Computed values

- a-InGaO (In:Ga = 1:2), Ga atom (bonded to 4 O and 1 H; to 5 O without the defect; 1.87 Å from the defect) at an O vacancy holding one H (charge +1; as H on metal; the missing O was bonded to 1 In and 3 Ga; nearest metals Ga at 1.9 Å, Ga at 1.9 Å, Ga at 2.2 Å, In at 2.3 Å and Ga at 3.4 Å): r2SCAN (remark: such values missed their lab check; a learned potential made the glass) ⁷¹Ga quadrupole coupling C_Q (eQV_zz/h) -16.8 MHz, ηQ 0.47
- non-crystalline In–Ga–Zn oxide with [In]:[Ga]:[Zn] = 2:1:3, Ga atom (neighbours O at 1.81, 1.83, 1.88 and 1.98 Å; nearest metal In at 2.99 Å; 2.44 Å from the defect) at interstitial H (charge +1; as a hydroxyl; nearest metals Ga at 2.4 Å, Zn at 2.6 Å, Zn at 2.7 Å, In at 2.7 Å and Ga at 3.0 Å): LAK on r²SCAN geometries (remark: such values missed their lab check; a learned potential made the glass) ⁷¹Ga quadrupole coupling C_Q (eQV_zz/h) 26.5 MHz, ηQ 0.51
- amorphous In-Ga oxide (In:Ga = 1:5), Ga atom (bonded to 5 O at 1.88 to 2.06 Å), defect-free, quenched sample 4: r²SCAN with semicore states (remark: such values missed their lab check; a learned potential made the glass; the sign means little, as η is near 1) ⁷¹Ga quadrupole coupling C_Q (eQV_zz/h) 9.9 MHz
- non-crystalline In–Ga–Zn oxide with [In]:[Ga]:[Zn] = 1:3:2, Ga atom (bonded to 5 O; to 4 O without the defect; 3.90 Å from the defect) at an O vacancy holding one H (charge +1; as H on metal; the missing O was bonded to 2 Ga and 1 Zn; nearest metals Ga at 1.8 Å, Zn at 2.0 Å, Ga at 2.8 Å, Zn at 3.3 Å and Ga at 3.5 Å): LAK on r²SCAN geometries (remark: such values missed their lab check; a learned potential made the glass; includes a lasting rearrangement of the glass) ⁷¹Ga quadrupole coupling C_Q (eQV_zz/h) -13.3 MHz
- non-crystalline In–Ga–Zn oxide with [In]:[Ga]:[Zn] = 3:2:1, Ga atom (neighbours O at 1.85, 1.87, 1.88 and 2.24 Å; H at 1.71 Å; nearest metal In at 3.02 Å; 1.71 Å from the defect) at an O vacancy holding two H (charge 0; as two H on metals; the missing O was bonded to 1 In and 2 Ga; nearest metals Ga at 2.1 Å, In at 2.1 Å, Ga at 2.4 Å, Ga at 3.2 Å and In at 3.7 Å): HSE06 on r²SCAN geometries (remark: such values missed their lab check; a learned potential made the glass) ⁷¹Ga quadrupole coupling C_Q (eQV_zz/h) -5.6 MHz, ηQ 0.67
- non-crystalline In–Ga–Zn oxide with [In]:[Ga]:[Zn] = 1:3:6, Ga atom (bonded to 4 O; 3.45 Å from the defect) at interstitial H (charge +1; as a hydroxyl; nearest metals Zn at 2.3 Å, Zn at 2.4 Å, Zn at 2.8 Å, Zn at 2.9 Å and In at 2.9 Å): LAK on r²SCAN geometries (remark: such values missed their lab check; a learned potential made the glass; the sign means little, as η is near 1) ⁷¹Ga quadrupole coupling C_Q (eQV_zz/h) 19.6 MHz
- amorphous Ga2O3, Ga atom (bonded to 5 O; 3.10 Å from the defect) at interstitial H (charge -1; as H on metal; nearest metals Ga at 1.5 Å, Ga at 2.4 Å, Ga at 3.1 Å, Ga at 3.2 Å and Ga at 3.3 Å): LAK on r²SCAN geometries (remark: such values missed their lab check; a learned potential made the glass; usually not the lowest form at this charge) ⁷¹Ga quadrupole coupling C_Q (eQV_zz/h) 11.6 MHz
- non-crystalline In–Ga–Zn oxide with [In]:[Ga]:[Zn] = 1:1:2, Ga atom (bonded to 4 O; 3.80 Å from the defect) at an O vacancy holding one H (charge -1; as H on metal; the missing O was bonded to 2 Ga and 1 Zn; nearest metals Ga at 1.5 Å, Ga at 1.7 Å, Zn at 2.1 Å, Zn at 3.2 Å and Zn at 3.4 Å): LAK on r²SCAN geometries (remark: such values missed their lab check; a learned potential made the glass; metals trap two of the electrons, and in HSE06 such forms are almost never as stable as charge +1) ⁷¹Ga quadrupole coupling C_Q (eQV_zz/h) -8.6 MHz
- a-GaZnO (Ga:Zn = 5:1), Ga atom (neighbours O at 1.84, 1.84, 1.87 and 1.87 Å; nearest metal Ga at 2.92 Å; 2.0 Å from the defect) at an O vacancy (charge +2; the missing O was bonded to 3 Ga; nearest metals Ga at 1.8 Å, Ga at 2.0 Å, Ga at 2.4 Å, Ga at 3.2 Å and Ga at 3.2 Å): LAK on r²SCAN geometries (remark: such values missed their lab check; a learned potential made the glass) ⁷¹Ga quadrupole coupling C_Q (eQV_zz/h) 27.4 MHz, ηQ 0.27
- a-GaZnO (Ga:Zn = 2:1), Ga atom (neighbours O at 1.93, 1.97, 1.98, 2.02 and 2.19 Å; H at 1.67 Å; nearest metal Ga at 2.81 Å; 1.67 Å from the defect) at interstitial H (charge -1; as H on metal; nearest metals Ga at 1.7 Å, Zn at 1.8 Å, Ga at 2.2 Å, Zn at 3.0 Å and Ga at 3.1 Å): r2SCAN (remark: such values missed their lab check; a learned potential made the glass; usually not the lowest form at this charge) ⁷¹Ga quadrupole coupling C_Q (eQV_zz/h) 14.0 MHz, ηQ 0.41
- a-GaZnO (Ga:Zn = 1:2), Ga atom (bonded to 4 O; 3.89 Å from the defect) at an O vacancy holding two H (charge 0; as two H on metals; the missing O was bonded to 1 Ga and 3 Zn; nearest metals Ga at 1.7 Å, Zn at 2.2 Å, Zn at 2.4 Å, Zn at 2.5 Å and Zn at 3.3 Å): LAK on r²SCAN geometries (remark: such values missed their lab check; a learned potential made the glass; includes a lasting rearrangement of the glass) ⁷¹Ga quadrupole coupling C_Q (eQV_zz/h) 14.8 MHz
- amorphous In-Ga-Zn oxide (In:Ga:Zn = 4:1:1), Ga atom (bonded to 5 O at 1.86 to 2.09 Å), defect-free, quenched sample 7: LAK on r²SCAN geometries (remark: such values missed their lab check; a learned potential made the glass; the sign means little, as η is near 1) ⁷¹Ga quadrupole coupling C_Q (eQV_zz/h) -25.1 MHz
- amorphous In-Ga-Zn oxide (In:Ga:Zn = 1:4:1), Ga atom (bonded to 5 O; to 4 O without the defect; 3.46 Å from the defect) at an O vacancy (charge +2; the missing O was bonded to 1 In and 2 Ga; nearest metals In at 1.8 Å, Ga at 2.2 Å, Ga at 2.5 Å, In at 3.2 Å and Ga at 3.5 Å): HSE06 on r²SCAN geometries (remark: such values missed their lab check; a learned potential made the glass; includes a lasting rearrangement of the glass) ⁷¹Ga quadrupole coupling C_Q (eQV_zz/h) 22.5 MHz
- amorphous In-Ga oxide (In:Ga = 2:1), Ga atom (bonded to 4 O at 1.83 to 1.94 Å), defect-free, quenched sample 7: LAK on r²SCAN geometries (remark: such values missed their lab check; a learned potential made the glass) ⁷¹Ga quadrupole coupling C_Q (eQV_zz/h) 29.6 MHz
- non-crystalline In–Ga–Zn oxide with [In]:[Ga]:[Zn] = 1:1:4, Ga atom (bonded to 4 O; 3.54 Å from the defect) at interstitial H (charge -1; as a hydroxyl; nearest metals Ga at 2.4 Å, Ga at 2.6 Å, Ga at 2.6 Å, Zn at 2.7 Å and Zn at 2.8 Å): HSE06 on r²SCAN geometries (remark: such values missed their lab check; a learned potential made the glass; it may ionize in a larger cell; metals trap two of the electrons, and in HSE06 such forms are almost never as stable as charge +1; includes a lasting rearrangement of the glass; the sign means little, as η is near 1) ⁷¹Ga quadrupole coupling C_Q (eQV_zz/h) 10.5 MHz
- a-GaZnO (Ga:Zn = 1:1), Ga atom (bonded to 4 O; 2.41 Å from the defect) at interstitial H (charge +1; as a hydroxyl; nearest metals Zn at 2.3 Å, Zn at 2.3 Å, Ga at 2.4 Å, Zn at 2.5 Å and Ga at 3.0 Å): HSE06 on r²SCAN geometries (remark: such values missed their lab check; a learned potential made the glass) ⁷¹Ga quadrupole coupling C_Q (eQV_zz/h) 20.0 MHz
- amorphous phase of InGaZnO₄ (3 K/ps quench), Ga atom (bonded to 4 O; 3.11 Å from the defect) at interstitial H (charge -1; as H on metal; nearest metals In at 1.8 Å, Zn at 2.5 Å, Ga at 2.9 Å, In at 3.1 Å and Ga at 3.1 Å): r2SCAN (remark: such values missed their lab check; a learned potential made the glass; usually not the lowest form at this charge; includes a lasting rearrangement of the glass; the sign means little, as η is near 1) ⁷¹Ga quadrupole coupling C_Q (eQV_zz/h) -13.1 MHz, ηQ 0.95
- a-InGaO (In:Ga = 3:1), Ga atom (bonded to 4 O; 3.39 Å from the defect) at interstitial H (charge -1; as H on metal; nearest metals Ga at 1.6 Å, In at 2.3 Å, In at 3.0 Å, Ga at 3.4 Å and In at 3.5 Å): LAK on r²SCAN geometries (remark: such values missed their lab check; a learned potential made the glass; usually not the lowest form at this charge; includes a lasting rearrangement of the glass) ⁷¹Ga quadrupole coupling C_Q (eQV_zz/h) -11.4 MHz
- a-InGaO (In:Ga = 1:1), Ga atom (bonded to 4 O; 2.38 Å from the defect) at interstitial H (charge +1; as a hydroxyl; nearest metals Ga at 2.4 Å, Ga at 2.4 Å, In at 2.8 Å, In at 2.9 Å and Ga at 3.0 Å): r2SCAN (remark: such values missed their lab check; a learned potential made the glass; includes a lasting rearrangement of the glass) ⁷¹Ga quadrupole coupling C_Q (eQV_zz/h) 22.1 MHz, ηQ 0.51
- non-crystalline In–Ga–Zn oxide with [In]:[Ga]:[Zn] = 1:2:1, Ga atom (bonded to 4 O at 1.82 to 1.88 Å) (the higher in coupling of 2 such), defect-free, melt-quenched sample 8: LAK on r²SCAN geometries (remark: such values missed their lab check; a learned potential made the glass) ⁷¹Ga quadrupole coupling C_Q (eQV_zz/h) 20.5 MHz
- non-crystalline In–Ga–Zn oxide with [In]:[Ga]:[Zn] = 2:3:1, Ga atom (bonded to 4 O at 1.80 to 1.91 Å), defect-free, melt-quenched sample 8: r²SCAN with semicore states (remark: such values missed their lab check; a learned potential made the glass; the sign means little, as η is near 1) ⁷¹Ga quadrupole coupling C_Q (eQV_zz/h) -17.5 MHz
- amorphous In-Ga-Zn oxide (In:Ga:Zn = 5:1:3), Ga atom (neighbours O at 1.89, 1.91, 1.98 and 2.11 Å; H at 1.61 Å; nearest metal In at 2.99 Å; 1.61 Å from the defect) at an O vacancy with one H 3.8 Å away (charge -1; as H on metal; the missing O was bonded to 1 Ga and 2 Zn; the metals nearest to the vacant site are In at 1.6 Å, In at 1.8 Å, Zn at 1.9 Å, Zn at 3.5 Å and In at 3.6 Å): LAK on r²SCAN geometries (remark: such values missed their lab check; a learned potential made the glass; it may ionize in a larger cell; metals trap two of the electrons, and in HSE06 such forms are almost never as stable as charge +1) ⁷¹Ga quadrupole coupling C_Q (eQV_zz/h) 10.6 MHz, ηQ 0.83